Computed values

surface-bound CH3NCH2 on (001)-oriented, Mo/N-terminated beta-phase Mo2N by rev-vdW-DF2 (remark: this method missed its lab check on binding energies) -> harmonic free energy of adsorption at 10 Pa (200 °C) -1.17 eV, harmonic free energy of adsorption at 10 Pa (300 °C) -0.89 eV, harmonic free energy of adsorption at 10 Pa (400 °C) -0.62 eV
a 5-layer stack of MoSe2 in AbA CaC AbA CaC AbA stacking, sites lettered from the bottom, anions in capitals by HSE06 on r2SCAN+rVV10 geometries (remark: not checked against measurements) -> valence band maximum relative to the vacuum above (at Γ) -5.447 eV, share of the valence band maximum on layer 1 from the bottom 5 %, share of the valence band maximum on layer 2 from the bottom 25 %, share of the valence band maximum on layer 3 from the bottom 40 %, share of the valence band maximum on layer 4 from the bottom 25 %, share of the valence band maximum on layer 5 from the bottom 5 %
reaction Ru(cymene)(chd)* → Ru(cyclo[C(CH(CH3)2)CHCHC(CH2)CHCH])(chd)* + H* on Ru(0001) precovered with 10.1 H per nm², 1.59 nm² cell, chd: 1,3-cyclohexadiene, cymene: p-cymene by rev-vdW-DF2 (remark: this method missed its lab check on clean surfaces' barriers; the search may have missed a lower arrangement of the layer) -> activation barrier from the adsorbed reactant 0.37 eV, energy of the transition state less that on the clean surface, both relative to the gas 0.45 eV
a-SiCN:H with 21 at.% H (modeled as Si46N32C26H28), reaction Si-N + HF → Si-F + H-N of one molecule with one Si-N bond, at one 1.81 Å bond picked for a low transition state, with the attacked Si bonded to 2 N and 2 C, and the leaving N to 3 Si at angles of 95° and 130° to the bond by r2SCAN+rVV10 (remark: not checked against measurements; the glass is a bond-switching model; this glass's gap and easiest reactions may be those of defects) -> energy of the molecule beside the bond before it reacts (relative to the free gas and the empty glass) -0.30 eV
the gas-phase dissociative electron attachment e⁻ + SnH3(SMe) → SnH3⁻ + SMe by ωB97M-V//ωB97X-D3(BJ) (remark: not checked against measurements) -> thermochemical threshold energy at 0 K 1.02 eV
a-SiO2 with an OH site density of 4.1 sites/nm², reaction O-[C4H12NSi]* + Hf(OtBu)4 → O-Hf(OtBu)3* + [C4H12NSi]OtBu (Hf(OtBu)4 = tetrakis(tert-butoxo)hafnium) at a full inhibitor layer of bis(dimethylamino)dimethylsilane (bound by SiMe2(NMe2)2 + H* → SiC4H12N* + C2H7N; 2.1 per nm²), less one molecule per cell,, 1.45 nm² cell by ωB97M-V//r2SCAN+rVV10 (remark: not checked against measurements; from a constrained structure, not a true saddle; one patch of a glass that a learned potential made; the reference layer relaxed to a lower form; the slab has a lower form) -> transition-state energy (relative to the separated reactants) 0.52 eV
gaseous SeCl(OEt), name: chloro(ethoxo)selenium by CCSD(T)//ωB97X-D3(BJ) (remark: not checked against measurements) -> vertical ionization energy 8.92 eV, adiabatic ionization energy 8.62 eV, vertical electron affinity 0.06 eV, adiabatic electron affinity 1.63 eV, anion vertical detachment energy 3.50 eV
gas-phase reaction Sn(iPr)(NMe2)3 + HF → Sn(iPr)F(NMe2)2 + HNMe2 by PBE0-D3(BJ) (remark: not checked against measurements; the reactants first form a complex; the barrier from the reactants' complex may be much higher) -> activation enthalpy at 298 K (one step, from separated reactants) -66.4 kJ/mol, activation entropy at 298 K and 1 bar (one step, from separated reactants) -154 J/(mol K)
reaction Ir(acac)(CO)2(g) → Ir(s) + C2H4(g) + 1/2 C2H2(g) + 4 CO(g) + H2(g), acac: acetylacetonate by r2SCAN+rVV10//rev-vdW-DF2 (remark: this method missed its lab check, putting depositions too far uphill) -> electronic reaction energy 6.35 eV, reaction free energy with each gas at 1 bar (200 °C) 1.86 eV, reaction free energy with each gas at 1 bar (300 °C) 1.04 eV, reaction free energy with each gas at 1 bar (400 °C) 0.24 eV
bare tungsten(110), reaction HfCl4 → HfCl3* + Cl* at a full inhibitor layer of N,N-dimethylaniline (bound by PhNMe2 → C8H10N* + ½ H2; 2.0 per nm²), less one molecule per cell,, 1.48 nm² cell, gas at 10 Pa by transition-state theory on r2SCAN+rVV10 (remark: not checked against measurements; from a constrained structure, not a true saddle; with estimated vibrations) -> Arrhenius activation energy of the reaction from the adsorbed state (250 °C) 0.29 eV, log10 of the prefactor of the reaction from the adsorbed state in s⁻¹ (250 °C) 13.1, log10 of the rate constant of the reaction from the adsorbed state in s⁻¹ (250 °C) 10.3, log10 of the reverse rate constant in s⁻¹ (250 °C) 12.7, log10 of the forward rate per site in s⁻¹, ignoring the reverse reaction (250 °C) 4.1
a-In–Ga–Zn–O with cation ratio In:Ga:Zn = 2:1:1, O atom (neighbours Ga at 2.01 Å (which has 5 O), In at 2.03 Å (4 O), In at 2.27 Å (5 O), In at 2.27 Å (5 O); 2.59 Å from the defect) at an O vacancy (charge 0; the missing O was bonded to 4 In; nearest metals In at 1.7 Å, In at 1.9 Å, In at 2.4 Å, In at 2.7 Å and In at 3.6 Å), 1 eV broadening, energy scale calibrated to ZnO's measured peak by r2SCAN with a full core hole (remark: such values missed their lab check; a learned potential made the glass) -> onset of the O K-edge absorption (where the cross-section reaches 0.25 Mb) 531.41 eV, centroid of the O K-edge absorption (over 528 to 548 eV) 538.34 eV, peak energy of the O K-edge absorption (1st of 3 peaks) 532.5 eV, peak energy of the O K-edge absorption (2nd of 3 peaks) 534.8 eV, peak energy of the O K-edge absorption (3rd of 3 peaks) 537.6 eV
bare (100) face of TiN, reaction WCl5 → WCl4* + Cl* at a full inhibitor layer of acetic acid (bound by AcOH → C2H3O2* + ½ H2; 5.6 per nm²), 1.78 nm² cell by r2SCAN+rVV10 -> Bader charge of the reacting Ti atom at the transition state 2.05 e, Bader charge of the reacting W atom at the transition state 1.94 e, Bader charge of the reacting Cl atom at the transition state -0.69 e
amorphous In-Zn oxide (In:Zn = 1:3), O atom (neighbours Zn at 1.90 Å (which has 3 O), Zn at 2.08 Å (4 O), Zn at 2.14 Å (4 O), In at 2.21 Å (5 O); 2.59 Å from the defect) at an O vacancy holding two H (charge +1; as two H on metals; the missing O was bonded to 2 In and 2 Zn; nearest metals Zn at 1.8 Å, Zn at 2.4 Å, In at 2.5 Å, In at 2.6 Å and Zn at 2.7 Å) by r2SCAN meta-GGA (remark: a learned potential made the glass; the structure isn't a minimum in HSE06; this form is never the stable one in HSE06) -> net s spin on the atom (in its PAW sphere) 0.001 electrons, net p spin on the atom (in its PAW sphere) 0.069 electrons
short-circuited metal-ferroelectric-metal capacitor with (001)-oriented Pca21 Hf0.5Zr0.5O2 and RhAl(110) electrodes, 8 cation planes thick, ordered alloy, CsCl-type RhAl strained to fit the film, abrupt single-domain model, polarization counted from cubic fluorite, planes counted from the interface that the polarization points away from by r2SCAN+rVV10 (remark: not checked against measurements) -> density of states at the Fermi level in cation plane 7 0.0042 per eV per cation, density of states at the Fermi level in cation plane 8 0.080 per eV per cation
L12 Ag3Mg [Pm-3m, cubic] by HSE06 hybrid DFT (remark: not checked against measurements) -> Fermi surface area summed over both spins 35.3 Å⁻², mean Fermi velocity 15.5 ×10⁵ m/s, density of states at the Fermi level 0.251 states/(eV atom)
single Y adatom on a free-standing pristine InSe monolayer, at its deepest site by r2SCAN+rVV10 (remark: a lower state that displaces an atom of the sheet isn't counted) -> distance from the sheet's mid-plane 0.99 Å, Bader charge of Y 1.85 e, shortest Y-Se distance 2.75 Å, shortest Y-In distance 3.03 Å
Si-I, Zn–vacancy pair (ZnSi–VSi), charge -1, spin 1/2, about Cs symmetry, nucleus: Si with 3 Si at 2.35 to 2.39 Å and 1 Zn at 2.73 Å, 5.51 Å from the atom with the most spin by HSE06 hybrid DFT (remark: the isotropic part lacks core polarization) -> principal ²⁹Si hyperfine value (smallest in size) -216 MHz, principal ²⁹Si hyperfine value (middle in size) -217 MHz, principal ²⁹Si hyperfine value (largest in size) -278 MHz
Sn-alloyed RP Sr3Ti2O7 (2 Ti → Sn per 2 f.u.), lowest arrangement found, stress-free, space group P21/m by r2SCAN+rVV10 (remark: not checked against measurements) -> effective coordination number of Sn 6, largest displacement of Sn from its ideal site 0.04 Å, mean bond length of Ti 1.952 Å, shortest bond of Ti 1.934 Å, effective coordination number of Ti 6, largest displacement of Ti from its ideal site 0.08 Å
adsorbate reaction HBr* + O* ⟶ OH* + Br* on the (111) surface of molybdenum by harmonic transition-state theory on r2SCAN+rVV10//rev-vdW-DF2 (remark: the same calculation in rev-vdW-DF2 missed its lab check on barriers) -> log10 of the forward rate constant in s⁻¹ (200 °C, per site at unit coverages) 12.5, log10 of the forward rate constant in s⁻¹ (300 °C, per site at unit coverages) 12.5, log10 of the forward rate constant in s⁻¹ (400 °C, per site at unit coverages) 12.5, log10 of the backward rate constant in s⁻¹ (300 °C, per site at unit coverages) -5.2
reaction HI* → H* + I* on Al-terminated θ-CuAl2(001) precovered with 13.7 O per nm², 1.46 nm² cell by harmonic transition-state theory on r2SCAN+rVV10//rev-vdW-DF2 (remark: the same calculation in rev-vdW-DF2 missed its lab check on clean surfaces' barriers; the layer has a lower arrangement that the search missed; the barrier may be far too high, as the path may not begin at the reactant's lowest pose; the saddle has no imaginary mode on a rigid slab; the surface itself rearranges; counts from the reactant's rearranged layer; the top may be too high, as its layer is in a higher form than the reactant's; may include a further rebuilding of the surface; the saddle is mainly another motion than the bond's breaking) -> log10 of the reaction probability per collision from the gas (300 °C, if the layer doesn't block it) -11.4
atomic H adsorbed on hydroxylated bixbyite Y2O3(111), with 3.1 bridging OH per nm², coverage 0.52 per nm² by r2SCAN+rVV10 (remark: not checked against measurements) -> adsorption energy (negative if bound) -1.52 eV, adsorption energy (against half a free H2 molecule) 0.82 eV
F⁺ + CF3C(CF2)CH2 + 2e⁻ channel in electron ionization of gaseous (CF3)2C=CH2, parent molecule: hexafluoroisobutene by CCSD(T)//ωB97X-D3(BJ) -> thermochemical threshold energy at 0 K 22.26 eV
amorphous In-Ga oxide (In:Ga = 1:1), O atom (bonded to 1 In and 2 Ga; 1.72 Å from the defect) at an O vacancy (charge +2; the missing O was bonded to 1 In and 2 Ga; nearest metals Ga at 1.9 Å, In at 2.5 Å, Ga at 2.7 Å, In at 3.4 Å and Ga at 3.5 Å) by r2SCAN meta-GGA (remark: not checked against measurements; a learned potential made the glass; includes a lasting rearrangement of the glass; without the cell's charged background, about 0.2 eV higher per unit of positive charge; with the core hole its sign may differ) -> initial-state O 1s binding-energy shift (relative to its element's mean in the defect-free film) 0.57 eV, initial-state O 1s binding-energy shift (relative to the same atom without the defect) 0.12 eV
monoclinic HfO2 [P21/c], C on O's site next to F on O's site, in its lowest form at each charge by HSE06 hybrid DFT (remark: the supercell may bias an open shell's anisotropy; not checked against measurements) -> lowest principal value of the elastic dipole (positive if it expands the crystal) (charge +2, Fermi level at the valence band top) -1.1 eV, middle principal value of the elastic dipole (positive if it expands the crystal) (charge +2, Fermi level at the valence band top) 6.8 eV, highest principal value of the elastic dipole (positive if it expands the crystal) (charge +2, Fermi level at the valence band top) 9.0 eV
Rh [Fm-3m, cubic], vacancy-assisted Ti migration, on Rh's site, paired with a vacancy of Rh by optB86b-vdW on r2SCAN geometries (remark: not checked against measurements) -> migration barrier (in all three dimensions) 1.83 eV, top of the highest hop in which the guest moves (above the lowest guest-vacancy pair) 1.08 eV, solute-vacancy binding energy (positive if they attract) -0.03 eV
isolated scandium adatom on an unsupported 2H-WS2 monolayer by rev-vdW-DF2 -> most stable charge with Fermi level in mid gap 1 e
InGaZnO4 (amorphous), O atom (bonded to 1 In, 1 Ga and 2 Zn; to 2 In, 1 Ga and 1 Zn without the defect; 3.93 Å from the defect) at an O vacancy holding one H (charge +1; as H on metal; the missing O was bonded to 3 In; nearest metals In at 2.0 Å, In at 2.1 Å, In at 2.3 Å, Zn at 3.1 Å and In at 3.1 Å) by LAK on r2SCAN geometries (remark: such values missed their lab check; a learned potential made the glass) -> quadrupole coupling C_Q of ¹⁷O -3.73 MHz
the gas-phase reaction InF2 → InF + F by a collision-limit estimate on CCSD(T)//PBE0-D3(BJ) (remark: not checked against measurements) -> log10 of an upper bound on the high-pressure rate constant in s⁻¹ (200 °C) -10.5, log10 of an upper bound on the high-pressure rate constant in s⁻¹ (300 °C) -6.0, log10 of an upper bound on the high-pressure rate constant in s⁻¹ (400 °C) -2.8
Pca2₁ HfO2 with 12.5% Gd on cation sites, compensated by vacancies on 3.12% of O sites, stress-free, one quasi-random Hf28Gd4O62 cell, uniform polarization reversal with the polar and spacer layers swapping roles by DFT-LDA (remark: the same calculation in r2SCAN+rVV10 missed its lab check; real films switch at far lower fields) -> intrinsic coercive field from the path's steepest slope (forward) 8.4 MV/cm, intrinsic coercive field from the path's steepest slope (backward) 2.2 MV/cm
cubic InAs [F-43m, cubic], P at the In position (PIn), with the pure elements as reservoirs by rev-vdW-DF2 with HSE06 band edges (remark: not checked against measurements) -> formation energy with Fermi level in mid gap 1.34 eV, most stable charge with Fermi level in mid gap 2 e
perovskite-structured LaScO3, (111) film at +2% biaxial strain, space group P21/c by DFT (PBEsol) (remark: not checked against measurements) -> lowest zone-center optical phonon (20-atom cell, no LO-TO splitting) 88 cm-1, highest zone-center optical phonon (20-atom cell, no LO-TO splitting) 640 cm-1
Ge-doped, O-deficient polar orthorhombic Pca2_1 Hf0.5Zr0.5O2 with Ge on 6.25% of cation sites and uncompensated vacancies on 1.56% of O sites, stress-free, one quasi-random Hf15Zr15Ge2O63 cell, uniform polarization reversal through the tetragonal structure by r2SCAN meta-GGA (remark: the same calculation in r2SCAN+rVV10 missed its lab check; the tetragonal structure is distorted; real films switch at far lower fields) -> intrinsic coercive field from the path's steepest slope (forward) 10.4 MV/cm, intrinsic coercive field from the path's steepest slope (backward) 11.1 MV/cm